Simulation summary

cesium palladium antimonide (Cs₂PdSb₂) (C2/c), Au_Pd, sublattice concentration 1/6 | r2SCAN | substitution energy 0.73 eV
VMnIr₂ intermetallic (P4/mmm), Ru_Ir, sublattice concentration 1/16 | r2SCAN (remark: doubtful) | substitution energy 0.71 eV
D022 NbAl₃ (I4/mmm), Ni_Nb, sublattice concentration 1/9 | PBEsol | substitution energy 1.57 eV
Nb₅WC₂N₄ (Imm2), Ta_Nb (site 1 of 3), sublattice concentration 1/10 | TM (remark: doubtful: it includes the strain energy of another functional's geometry) | substitution energy 0.03 eV